[DFT-r2SCAN] tetragonal O1 Pr1 Sb1 Zn1 in P4/nmm, No. 129, antimony-121 Mössbauer spectra: isomer shift (IS) at the Sb site relative to InSb = 0.88 mm/s, antimony nuclear quadrupole coupling e²Qq = -1.42 mm/s, V_zz(Sb) = 3.23 ×10²¹ V/m², antimony electric field gradient (EFG) asymmetry parameter = 0.00
[r2SCAN+rVV10] tetragonal Cd1 Cl2 Cs2 F2 in I4/mmm, No. 139: formation energy = -2.42 eV atom⁻¹
[DFT-r2SCAN] Y2Ag3BiSe6 in C2/m: elastic stiffness constant C44 = 19.7 GPa, elastic stiffness constant C55 = 22.3 GPa, elastic stiffness constant C66 = 19.3 GPa, elastic stiffness constant C15 = 6.8 GPa, elastic stiffness constant C25 = 1.4 GPa, elastic stiffness constant C35 = 9.4 GPa
[DFT-r2SCAN] orthorhombic Ge3 Ir2 Y3 in Cmcm, No. 63: occupation n_4p per Ge atom = 3.0, DOS-weighted average of E − E_F over occupied Ge 4p states = -3.16 eV
[r2SCAN+U] Sr2FeTcO6 in I4/m: saturation magnetic polarisation J_s = 0.29 T, spin polarization of the density of states at the Fermi level = -100 %
[DFT-r2SCAN] monoclinic Ga2 Rh4 Y3 in C2/m, No. 12 (remark: metallic, and in good metals electrons carry most of the heat): B/G ratio = 3.35, compressional wave velocity = 4.54 km/s, shear-wave speed c_s = 2.10 km/s, Debye sound velocity v_D = 2.36 km/s, Debye temperature θ_D = 262 K, minimum lattice thermal conductivity = 0.67 W/mK
[r2SCAN+rVV10] triclinic C14H14ClN3O in P-1, No. 2: avg. Bader vol. (C) = 9.2 Å³, avg. Bader vol. (H) = 5.8 Å³, avg. Bader vol. (O) = 16.7 Å³, avg. Bader vol. (N) = 17.4 Å³, avg. Bader vol. (Cl) = 30.1 Å³
[DFT-r2SCAN] tetragonal yttrium diselenide in P4/nmm, No. 129: ε_1 at 633 nm = 1.5, ε_2 at 633 nm = 1.8